Computed values

In experiments on Co2MnGe (Fm-3m), the ordered moment is 3.6 μB (L21, for Mn). We ran SCAN+rVV10 on Heusler Co2MnGe and found that its mean density of states in a window of roughly ±0.4 eV centred on EF is 0.364 states/eV per atom, its spin polarization near the Fermi level is 68.12 % and its highest spin moment of any atom is 3.188 μ_B.